Computed values

- bare Mo(110), band of the rock of CH3 bonded to C (mixed with the torsion of CH3 bonded to C; skeletal bend at CH bonded to two C and N; the 8th highest in wavenumber of 8 such; one mode per cell) at the reacting site after the step SiH3(NiPr2) → SiH3* + NiPr2*, 1.1 nm² cell: r²SCAN+rVV10 (remark: not checked against measurements; the product may have lower forms) integrated IR absorption intensity per cell, polarised along the surface normal 0.0 km/mol
- B-O bond cleavage in the borosilicate glass cluster model B(OH)F-OSi(OH)3 by HF together with HCl in aqueous solution, reactants plus 3 explicit H2O, preformed etchant complex conc. 1 M, associative mechanism: PBE0-D3(BJ)/SMD//B3LYP-D4 (remark: this method missed its lab check; no saddle was found, so a constrained structure stands in for it) ΔG(TS3, B–O cleavage + H transfer) vs. separated reactants at 25 °C 22.4 kJ/mol
- rhombohedral LaAlO3 (space group R-3c), complex formed by a missing La atom and N replacing O, minimum-energy configuration at every charge state: HSE06 (remark: rough, as the host's stress is far from linear; not checked against measurements) relaxation volume in charge state -3 with the Fermi level at the valence band maximum 2.9 Å3, defect relaxation volume in charge state -3 at E_F = E_CBM 7.3 Å3
- [Co(CH2N5)(CH3N5)(OH)(H2O)3]⁺ dissolved in water, octahedral, singlet, ligand bound by 2 ring N, protonated at ring N; ligand, in any protonation state: 5-aminotetrazolate: ωB97M-V/SMD//B3LYP-D4 with 12 explicit outer waters total intrinsic atomic orbital (IAO) charge on the outer waters 0.21 e